{"formula": "CsThCo4Ge2P2", "sg": "P4/mmm", "xc": "r²SCAN", "V/N [A^3/atom]": 19.2}
{"formula": "MoGa₃₁Sn₇Sb₁₆Te₈Se", "sg": "No. 8", "xc": "r²SCAN+rVV10", "V/N [A^3/atom]": 28.9}